Calculated properties

Ni12Ca (space group I4/mmm) by r²SCAN -> field gradient Vzz (Ca) 0.14 ×10²¹ V/m², field gradient's asymmetry (Ca) 0.00, quadrupole coupling size (Ca) 0.136 MHz, highest NQR line (Ca) 0.029 MHz
ZnAu3La2Ge4 (space group P-4m2) by r²SCAN -> field gradient Vzz (La) 4.80 ×10²¹ V/m², field gradient's asymmetry (La) 0.25, quadrupole coupling size (La) 23.9 MHz, highest NQR line (La) 5.09 MHz, field gradient Vzz (Zn) -3.69 ×10²¹ V/m², field gradient's asymmetry (Zn) 0.00
Sc6In2BO (space group Fm-3m) by r²SCAN -> field gradient Vzz (O) 0.00 ×10²¹ V/m²
ZrCa7N6 (space group Ibam) by r²SCAN -> field gradient Vzz (Zr) 9.96 ×10²¹ V/m², field gradient's asymmetry (Zr) 0.08, quadrupole coupling size (Zr) 42.4 MHz, highest NQR line (Zr) 12.7 MHz
IrTeSe4 (space group C2/m) by r2SCAN+rVV10 -> field gradient Vzz (Te) 11.5 ×10²¹ V/m², field gradient's asymmetry (Te) 0.23
Cu2CaF8 (space group I422) by r²SCAN -> field gradient Vzz (Ca) 0.35 ×10²¹ V/m², field gradient's asymmetry (Ca) 0.00, quadrupole coupling size (Ca) 0.341 MHz, highest NQR line (Ca) 0.073 MHz, field gradient Vzz (Cu) -24.2 ×10²¹ V/m², field gradient's asymmetry (Cu) 0.03
SrLaMg2Rh (space group P4/mmm) by r²SCAN -> field gradient Vzz (Sr) 0.07 ×10²¹ V/m², field gradient's asymmetry (Sr) 0.00, quadrupole coupling size (Sr) 0.500 MHz, highest NQR line (Sr) 0.083 MHz, field gradient Vzz (La) -3.42 ×10²¹ V/m², field gradient's asymmetry (La) 0.00
CdBrCl (space group R3m) by r2SCAN+rVV10 -> field gradient Vzz (Cl) -4.18 ×10²¹ V/m², field gradient's asymmetry (Cl) 0.00, quadrupole coupling size (Cl) 8.26 MHz, highest NQR line (Cl) 4.13 MHz